Q: What does HSE give for a N-on-O substitution paired with a Cu interstitial defect (N_{O}–Cu_{i}) in corundum (alumina) (charge -1, spin 1/2, about C1 symmetry, nucleus: O with 3 Al at 1.82 to 1.88 Å and 1 Cu at 2.01 Å, 2.53 Å from the atom with the most spin) (remark: this charge is never the stable one)?
A: The ¹⁷O isotropic hyperfine coupling constant is -168 MHz, the uniaxial hyperfine constant b of the oxygen-17 nucleus (A∥ = a + 2b) is -18.6 MHz, the electric quadrupole interaction constant eQV_zz/h of O-17 is 2.22 MHz, the quadrupolar asymmetry parameter ηQ is 0.80, the net spin within the atom's Voronoi cell is 0.125 electrons and the s contribution to the site's PAW-sphere spin magnetisation is 0.018 electrons.

Q: What does r2SCAN on HSE06 geometries give for a Lu-on-Hf substitution paired with a Cu interstitial defect (Lu_{Hf}–Cu_{i}) in monoclinic hafnium oxide (P2_1/c) (charge -1, spin 1/2, about C1 symmetry, nucleus: O with 1 Cu at 1.96 Å, 2 Hf at 2.07 to 2.11 Å and 1 Lu at 2.22 Å, 1.96 Å from the atom with the most spin) (remark: this charge is never the stable one; in a test radical the isotropic part was over 25% off the all-electron value)?
A: The ¹⁷O isotropic hyperfine coupling constant is -32.7 MHz and the uniaxial hyperfine constant b of the oxygen-17 nucleus (A∥ = a + 2b) is -12.7 MHz.